DFT results

monoclinic ZrO2 [P21/c, #14], substitutional Y on the Zr site adjacent to substitutional C on the O site (Y_{Zr}–C_{O}), charge +2, spin 1/2, on the O site with 3 Zr at a mean 2.09 Å, about C1 symmetry, nucleus: O with 1 C at 1.37 Å, 1 Zr at 2.15 Å and 1 Y at 2.30 Å, 1.37 Å from the atom with the most spin by PBEsol on HSE06 geometries -> a_iso(¹⁷O) -5.02 MHz, A_dip(¹⁷O) (A∥ = A_iso + 2A_dip) -20.3 MHz, oxygen-17 quadrupole coupling constant (QCC) -6.93 MHz, spin density integrated over the atom's Voronoi cell 0.124 electrons
rock-salt MgO, substitutional N on the O site adjacent to substitutional Ga on the Mg site (N_{O}–Ga_{Mg}), charge -1, spin 1/2, about C4v symmetry, nucleus: O with 5 Mg at 1.97 to 2.08 Å, 2.49 Å from the atom with the most spin by HSE06 (remark: this charge is never the stable one) -> a_iso(¹⁷O) -156 MHz, A_dip(¹⁷O) (A∥ = A_iso + 2A_dip) -14.1 MHz, oxygen-17 quadrupole coupling constant (QCC) 0.71 MHz, EFG asymmetry parameter η 0.00, spin density integrated over the atom's Voronoi cell 0.109 electrons, spin-up minus spin-down s occupation in the atom's PAW sphere 0.017 electrons
HfSiO4 [I41/amd, #141], substitutional Ti on the Hf site adjacent to a Si-on-Hf antisite defect (Ti_{Hf}–Si_{Hf}), charge +1, spin 1/2, about C1 symmetry, nucleus: O with 1 Si at 1.64 Å and 2 Hf at 2.14 to 2.24 Å, 2.54 Å from the atom with the most spin by DD-PBE0 on HSE06 geometries -> a_iso(¹⁷O) -16.7 MHz, A_dip(¹⁷O) (A∥ = A_iso + 2A_dip) -14.9 MHz, spin density integrated over the atom's Voronoi cell 0.083 electrons
corundum (Al2O3), substitutional La on the Al site adjacent to substitutional Ge on the Al site (La_{Al}–Ge_{Al}), charge 0, spin 1/2, about C1 symmetry, nucleus: O with 2 Al at 1.81 to 1.94 Å, 1 Ge at 1.98 Å and 1 La at 2.15 Å, 1.98 Å from the atom with the most spin by HSE06 (remark: this charge is never the stable one) -> a_iso(¹⁷O) -38.5 MHz, A_dip(¹⁷O) (A∥ = A_iso + 2A_dip) -10.7 MHz, oxygen-17 quadrupole coupling constant (QCC) 4.45 MHz, EFG asymmetry parameter η 0.10, spin density integrated over the atom's Voronoi cell 0.063 electrons, spin-up minus spin-down s occupation in the atom's PAW sphere 0.004 electrons
beta-Ga2O3 [C2/m], N on O's site next to Zn on Ga's site, charge +2, spin 1, on the Ga site with 4 O at a mean 1.84 Å and the O site with 3 Ga at a mean 1.91 Å, about C1 symmetry, nucleus: O with 2 Ga at 1.81 to 1.89 Å and 1 Zn at 1.86 Å, 2.96 Å from the atom with the most spin by HSE06 (remark: the ground state is unsure) -> a_iso(¹⁷O) -4.89 MHz, A_dip(¹⁷O) (A∥ = A_iso + 2A_dip) -2.27 MHz, oxygen-17 quadrupole coupling constant (QCC) 6.20 MHz, EFG asymmetry parameter η 0.39, spin density integrated over the atom's Voronoi cell 0.023 electrons, spin-up minus spin-down s occupation in the atom's PAW sphere 0.001 electrons
HfZrO4 [Pc], Pt on Hf's site, polar orthorhombic phase, Hf and Zr in alternate (001) planes, charge -3, spin 1/2, about C1 symmetry, nucleus: O with 1 Pt at 2.00 Å, 2 Zr at 2.04 to 2.44 Å and 1 Hf at 2.20 Å, 2.0 Å from the atom with the most spin, mean of 2 alike by r²SCAN on HSE06 geometries (remark: this charge is never the stable one; in a test radical the isotropic part was over 25% off the all-electron value) -> a_iso(¹⁷O) -6.29 MHz, A_dip(¹⁷O) (A∥ = A_iso + 2A_dip) -2.64 MHz
hafnium oxide (HfO2) [Pca21, #29], H interstitial adjacent to substitutional Ti on the Hf site (H_{i}–Ti_{Hf}), charge -2, spin 1/2, about C1 symmetry, nucleus: O with 2 Hf at 2.05 to 2.07 Å, 1 Ti at 2.08 Å and 1 H at 2.34 Å, 2.08 Å from the atom with the most spin by DD-PBE0 on HSE06 geometries (remark: the electron may be partly the host's own) -> a_iso(¹⁷O) 3.14 MHz, A_dip(¹⁷O) (A∥ = A_iso + 2A_dip) -0.98 MHz, oxygen-17 quadrupole coupling constant (QCC) 1.46 MHz, spin density integrated over the atom's Voronoi cell -0.001 electrons
alpha-quartz SiO2 [P3221], Re on Si's site, charge 0, spin 1/2, about C2 symmetry, nucleus: O with 2 Si at 1.61 Å, 3.89 Å from the atom with the most spin, mean of 2 alike by PBEsol on HSE06 geometries -> a_iso(¹⁷O) -0.52 MHz, A_dip(¹⁷O) (A∥ = A_iso + 2A_dip) -0.31 MHz, oxygen-17 quadrupole coupling constant (QCC) -5.22 MHz, spin density integrated over the atom's Voronoi cell 0.001 electrons
rutile GeO2 [P42/mnm, #136], substitutional Cu on the Ge site (Cu_{Ge}), charge 0, spin 3/2, about Cs symmetry, nucleus: O with 3 Ge at 1.87 to 1.93 Å, 4.44 Å from the atom with the most spin, mean of 2 alike by HSE06 -> a_iso(¹⁷O) -1.00 MHz, A_dip(¹⁷O) (A∥ = A_iso + 2A_dip) -1.78 MHz, oxygen-17 quadrupole coupling constant (QCC) 7.62 MHz, EFG asymmetry parameter η 0.06, spin density integrated over the atom's Voronoi cell 0.025 electrons, spin-up minus spin-down s occupation in the atom's PAW sphere 0.001 electrons
tetragonal rutile SnO2, substitutional Mo on the Sn site (Mo_{Sn}), charge +1, spin 1/2, about D2h symmetry, nucleus: O with 3 Sn at 2.05 to 2.08 Å, 3.8 Å from the atom with the most spin, mean of 4 alike by DD-PBE0 on HSE06 geometries -> a_iso(¹⁷O) -6.32 MHz, A_dip(¹⁷O) (A∥ = A_iso + 2A_dip) -1.11 MHz, oxygen-17 quadrupole coupling constant (QCC) 6.69 MHz, spin density integrated over the atom's Voronoi cell 0.006 electrons
wurtzite ZnO, substitutional Si on the Zn site adjacent to substitutional Cu on the Zn site (Si_{Zn}–Cu_{Zn}), charge +2, spin 1/2, about C1 symmetry, nucleus: O with 1 Cu at 1.89 Å and 3 Zn at 1.95 to 2.03 Å, 1.89 Å from the atom with the most spin by PBEsol on HSE06 geometries -> a_iso(¹⁷O) -8.94 MHz, A_dip(¹⁷O) (A∥ = A_iso + 2A_dip) -14.7 MHz, oxygen-17 quadrupole coupling constant (QCC) -1.40 MHz, spin density integrated over the atom's Voronoi cell 0.089 electrons
hexagonal La2O3 [P-3m1], Hf on La's site next to Y on La's site, charge 0, spin 1/2, about C1 symmetry, nucleus: O with 1 Y at 2.22 Å and 3 La at 2.34 to 2.38 Å, 4.45 Å from the atom with the most spin, mean of 2 alike by PBEsol on HSE06 geometries -> a_iso(¹⁷O) -0.95 MHz, A_dip(¹⁷O) (A∥ = A_iso + 2A_dip) -2.97 MHz, oxygen-17 quadrupole coupling constant (QCC) 0.57 MHz, spin density integrated over the atom's Voronoi cell 0.055 electrons
4H-SiC, O interstitial adjacent to substitutional Mg on the Si site (O_{i}–Mg_{Si}), 4H polytype, charge +1, spin 1/2, on the quasi-cubic site of Si, about C1 symmetry, nucleus: O with 1 C at 1.31 Å, 1 Si at 1.70 Å and 1 Mg at 1.99 Å, part of the defect, 2.96 Å from the atom with the most spin by DD-PBE0 on HSE06 geometries (remark: rough, as it's sensitive to the k-mesh) -> a_iso(¹⁷O) -0.72 MHz, A_dip(¹⁷O) (A∥ = A_iso + 2A_dip) -1.11 MHz
cubic In2O3, substitutional Ti on the In site adjacent to substitutional Mg on the In site (Ti_{In}–Mg_{In}), charge +1, spin 1/2, on the In site with 6 O at a mean 2.18 Å and the In site with 6 O at a mean 2.19 Å, about C1 symmetry, nucleus: O with 1 Ti at 1.93 Å, 1 In at 2.36 Å and 1 Mg at 2.48 Å, with the most spin by r²SCAN on HSE06 geometries (remark: a lower, rearranged state exists; in a test radical the isotropic part was over 25% off the all-electron value) -> a_iso(¹⁷O) -87.2 MHz, A_dip(¹⁷O) (A∥ = A_iso + 2A_dip) -91.1 MHz
ZrSiO4 [I41/amd], F on O's site next to F on O's site, charge +1, spin 1/2, about C2 symmetry, nucleus: O with 1 Si at 1.64 Å and 2 Zr at 2.14 to 2.33 Å, 2.33 Å from the atom with the most spin, mean of 2 alike by r²SCAN on HSE06 geometries (remark: this charge is never the stable one; in a test radical the isotropic part was over 25% off the all-electron value) -> a_iso(¹⁷O) -0.27 MHz, A_dip(¹⁷O) (A∥ = A_iso + 2A_dip) -0.75 MHz
cubic Y2O3 [Ia-3, #206], substitutional Sn on the Y site (Sn_{Y}), charge -2, spin 1/2, on the Y site with 6 O at a mean 2.28 Å, about C3 symmetry, nucleus: O with 4 Y at 2.25 to 2.32 Å, 5.57 Å from the atom with the most spin, mean of 3 alike by PBEsol on HSE06 geometries (remark: this charge is never the stable one) -> a_iso(¹⁷O) -2.55 MHz, A_dip(¹⁷O) (A∥ = A_iso + 2A_dip) -0.48 MHz, oxygen-17 quadrupole coupling constant (QCC) -0.90 MHz, spin density integrated over the atom's Voronoi cell 0.004 electrons